According to ωB97M-V/SMD//B3LYP-D4 with no outer waters, aqueous [Zn(C3H2O4)2(H2O)]²⁻ (trigonal bipyramidal, singlet, ligand bound by 4 carboxyl O; ligand, in any protonation state: malonate) has a smallest Wiberg bond index for carboxy O atoms bound to Zn of 0.13, a largest Wiberg index of the Zn–O bonds to carboxyl donor atoms of 0.15 and a Zn–OH₂ bond order (Wiberg) of 0.10.